- a vacancy of Se beside a vacancy of Se across the layer in free-standing monolayer SnSe (puckered): r²SCAN+rVV10 (remark: depends on the cell's size; not checked against measurements) binding energy (neutral defects, positive if bound) 0.53 eV
- 2H-MoTe2 (monolayer, free-standing), defect: adjacent V_Mo + V_Te: HSE06 (remark: not checked against measurements) binding energy (neutral defects, positive if bound) 1.88 eV
- LiAl (space group Fd-3m), interstitial Al: RPBE (remark: not checked against measurements; its lowest form is Al on Li's site plus Li interstitial) binding energy (Al on Li's site and Li interstitial, positive if bound) 0.12 eV
- cross-layer V_S–F_S complex in freestanding single-layer 2H-MoS2: HSE06 (remark: not checked against measurements) binding energy (neutral defects, positive if bound) 0.31 eV
- Sn on In's site beside a vacancy of Se in free-standing monolayer InSe: rev-vdW-DF2 (remark: not checked against measurements) binding energy (neutral defects, positive if bound) 0.54 eV
- Co_W+V_S defect complex in free-standing 2H-WS2 single layer: HSE06 (remark: not checked against measurements) binding energy (neutral defects, positive if bound) 1.47 eV
- Pt2Al3 (space group P-3m1, #164), Al on Pt's site paired with one Pt vacancy: r2SCAN (remark: not checked against measurements) binding energy (Pt vacancy and Al on Pt's site, positive if bound) 0.16 eV
- Al3V (space group I4/mmm, #139), Al on V's site paired with one V vacancy, Strukturbericht D0_22: PBEsol (remark: not checked against measurements; uses lower magnetic states in which it wasn't relaxed) binding energy (V vacancy and Al on V's site, positive if bound) 0.08 eV
- Sn on B's site beside Cl on N's site in free-standing monolayer h-BN: rev-vdW-DF2 (remark: depends on the cell's size; not checked against measurements) binding energy (neutral defects, positive if bound) 3.69 eV
- Zr on W's site beside a vacancy of Se in free-standing monolayer 2H-WSe2: HSE06 (remark: not checked against measurements) binding energy (neutral defects, positive if bound) 0.22 eV
- Ti_Mo+V_Se defect complex in free-standing 2H-MoSe2 single layer: rev-vdW-DF2 (remark: not checked against measurements) binding energy (neutral defects, positive if bound) 0.31 eV
- Pd2Al3 (space group P-3m1), Al on Pd's site paired with one Pd vacancy: RPBE (remark: not checked against measurements) binding energy (Pd vacancy and Al on Pd's site, positive if bound) 0.20 eV
- ScSi (space group Cmcm, #63), Sc on Si's site paired with one Si vacancy: r2SCAN (remark: not checked against measurements; uses lower magnetic states in which it wasn't relaxed) binding energy (Si vacancy and Sc on Si's site, positive if bound) 1.28 eV
- Al2Sc (space group Fd-3m, #227), Al on Sc's site paired with one Sc vacancy: PBEsol (remark: not checked against measurements) binding energy (Sc vacancy and Al on Sc's site, positive if bound) -0.07 eV
- CoSi (space group P213, #198), Si on Co's site paired with one Co vacancy: r2SCAN (remark: not checked against measurements) binding energy (Co vacancy and Si on Co's site, positive if bound) 0.07 eV
- Ni3Si (space group Pm-3m, #221), Ni on Si's site paired with one Si vacancy: r2SCAN (remark: not checked against measurements; uses lower magnetic states in which it wasn't relaxed) binding energy (Si vacancy and Ni on Si's site, positive if bound) 0.07 eV
- Rh2Si (space group Pnma, #62), Rh-Si divacancy: RPBE (remark: not checked against measurements) binding energy (Si vacancy and Rh vacancy, positive if bound) 0.15 eV